Calculated properties

* C12H7CuN6O2 (P21): r2SCAN+rVV10 gap slope with pressure -82.8 meV/GPa, calculated gap slope with log volume 1.32 eV, hydrostatic bulk modulus 15.9 GPa